Simulation summary

With r²SCAN, we obtain for Re<sub>3</sub>S<sub>4</sub>Br in #14 a non-SOC r2SCAN band gap of 1.90 eV. Experimentally, Re3S4Br (phase not stated) has an optical gap of 1.7 eV (single crystal, probably indirect transition, p-type, in 0.5 M H2SO4, photocurrent action spectrum).
With r²SCAN, we obtain for BiSiSe3 in R-3 a non-SOC r2SCAN band gap of 1.07 eV.
Calculations on IrAs<sub>3</sub>O<sub>9</sub> in #2 with r²SCAN yield a non-SOC r2SCAN band gap of 1.39 eV.
With r²SCAN, we obtain for InAuSe<sub>2</sub> in #121 a non-SOC r2SCAN band gap of 1.82 eV.